DFT results

Crystal; Symmetry; Method; Result
Ba3Fe2O6; I4/mmm; r²SCAN+U; "rms displacement along one axis at 298 K (Ba) 0.078 Å; rms displacement along one axis at 298 K (Fe) 0.070 Å; rms displacement along one axis at 298 K (O) 0.089 Å"
SrZn2As2; P-3m1; DFT (r2SCAN); "rms displacement along one axis at 298 K (Sr) 0.094 Å; rms displacement along one axis at 298 K (Zn) 0.106 Å; rms displacement along one axis at 298 K (As) 0.086 Å"
CaNi3(P2O7)2; P2_1/c; r²SCAN+U; "rms displacement along one axis at 298 K (Ca) 0.096 Å; rms displacement along one axis at 298 K (Ni) 0.070 Å; rms displacement along one axis at 298 K (P) 0.063 Å; rms displacement along one axis at 298 K (O) 0.084 Å"
V4AlC3 MAX phase; -; DFT (r2SCAN); "rms displacement along one axis at 298 K (V) 0.050 Å; rms displacement along one axis at 298 K (Al) 0.072 Å; rms displacement along one axis at 298 K (C) 0.056 Å"